We ran DFT (LDA) on a (11-20)-oriented HfAgZn surface (space group P-6m2) (11.3 Å thick) (remark: doubtful: it includes the strain energy of another functional's geometry) and found that its E<sub>surf</sub> is 2.13 J m⁻².
When substitutional Cr on the Mn site in MnIr<sub>2</sub>Co (space group P4/mmm) (1 of 8 replaced) is calculated with MACE-MPA-0 (machine-learned potential), the energy of substitution is 0.07 eV.
We ran WC on the (010) surface of Pb3CdSnTe5 (space group Cm) (9.0 Å film) and found that its electron affinity (EA) is 3.81 eV.
When Fe<sub>2</sub>Pd<sub>8</sub>Au (space group C2/m) is calculated with MACE-MPA-0 (machine-learned potential), the atomic volume is 15.2 Å³/atom.
When substitutional Mo on the Ta site (site 2 of 4) in Ta<sub>4</sub>Nb<sub>4</sub>AsP<sub>7</sub> (space group Cm) (1 of 8 replaced) is calculated with r²SCAN+SOC (remark: doubtful: it includes the strain energy of another functional's geometry), the energy of substitution is 0.77 eV.
We ran DFT-r2SCAN on a neutral Ag interstitial in NaAgC<sub>2</sub> (space group P4/mmm) (32-atom supercell) (remark: doubtful: the moment doesn't fit the electron count, so bands are partly filled on this k-mesh) and found that its total magnetization of the cell is 0.536 μB and its largest atomic spin magnetic moment is 0.048 μB.
We ran DFT-HSE06 on Sc<sub>8</sub>In<sub>2</sub>AlGa (space group Imm2) and found that its calculated energy gap is 0.00 eV.
When a two-dimensional (2D) nanosheet of WReSe<sub>4</sub> (space group Pmmn) (1-layer) is calculated with r²SCAN+D3(BJ), the E<sub>f</sub> is -0.30 eV/atom.